Computed values

a single Cu adatom on W(110) with Ge in a quarter of its top layer by RPBE (remark: not checked against measurements; the added element's arrangement is assumed) → lowest hopping diffusion barrier 0.582 eV, Ea (exchange mechanism, adatom with surface atom) 0.485 eV
single adatom of Mo on Cu(111) with one quarter of its top-layer sites taken by Mg by RPBE (remark: not checked against measurements; the added element's arrangement is assumed) → lowest hopping diffusion barrier 0.567 eV, Ea (exchange mechanism, adatom with surface atom) 0.707 eV
single Cu adatom on 1 ML pseudomorphic Cu/Rh(111) by r2SCAN+rVV10 (remark: not checked against measurements; the slab's magnetism may be an artefact; the added element's arrangement is assumed) → lowest hopping diffusion barrier 0.080 eV
a single Cr adatom on Mo(110) by r2SCAN+rVV10 (remark: this method missed its lab check on barriers; functionals disagree on its spin) → lowest hopping diffusion barrier 0.305 eV
single Ti adatom on uncoated TiN(100) by r2SCAN+rVV10 (remark: this method missed its lab check on barriers; the program warned about an electronic state) → lowest hopping diffusion barrier 0.382 eV
lone rhodium adatom on otherwise adsorbate-free β-Si3N4(0001) by rev-vdW-DF2 (remark: the same calculation in r2SCAN+rVV10 missed its lab check on barriers; the surface is metastable, as it has a lower form) → lowest hopping diffusion barrier 2.172 eV
isolated W(ads) on biaxially strained Ir(111) (ε = −3%, compressive) by r2SCAN+rVV10 (remark: not checked against measurements) → lowest hopping diffusion barrier 0.574 eV
single Mo adatom on 1 ML pseudomorphic Pd/Ru(0001) by r2SCAN+rVV10 (remark: not checked against measurements; functionals disagree on its spin; the added element's arrangement is assumed) → lowest hopping diffusion barrier 0.060 eV
a single Si adatom on Si(111), with one H on each top Si atom by HSE06//r2SCAN+rVV10 (remark: the same calculation in r2SCAN+rVV10 missed its lab check on barriers; it has partly or wholly broken a bond of the surface) → lowest hopping diffusion barrier 1.294 eV
a single Co adatom on bare tetragonal W2N(001), of the β-Mo2N type by rev-vdW-DF2 (remark: the same calculation in r2SCAN+rVV10 missed its lab check on barriers; the adatom is metastable, as it's lower once it enters or rearranges the surface; the surface is metastable, as it has a lower form) → lowest hopping diffusion barrier 1.071 eV
single Ru adatom on θ-TaN(0001), with a full layer of NH in the places of the next N by rev-vdW-DF2 (remark: the same calculation in r2SCAN+rVV10 missed its lab check on barriers; the adatom is metastable, as it's lower once it enters or rearranges the surface; it may sink or react before it hops; it has partly or wholly broken a bond of the surface; an idealized termination) → lowest hopping diffusion barrier 0.985 eV
isolated Ru(ads) on biaxially strained Ta(110) (ε = −1.5%, compressive) by RPBE (remark: not checked against measurements) → lowest hopping diffusion barrier 0.625 eV